Compound  Symmetry  System  Method  Average DOS within approximately ±0.4 eV of the Fermi level [states/eV per atom]
Ba₂LaCu₂TaO₈  P4/mmm, no. 123  neutral oxygen monovacancy (VO) (next to 2 Ta), 28-atom simulation cell  r2SCAN  0.141